Calculated properties

According to DFT (LDA), ordered Si0.5Ge0.25Sn0.25 (P3m1, No. 156) (+0.5% uniaxial strain along [0001]) has an atomic volume of 24 A^3/atom. According to DFT-PBE, CaMgNH (I4_1md, No. 109) has an atomic volume of 14 A^3/atom. At the PW91 level, TiNiSi (F-43m, No. 216) shows a calculated Eg (direct) of 1.302 eV. According to DFT-PBEsol, ordered CoGa0.5Al0.5 (P4/mmm, No. 123) (+3% uniaxial strain along [110], other dimensions held) has a softest optical mode frequency at q = 0 (negative if unstable) of 172.1 1/cm.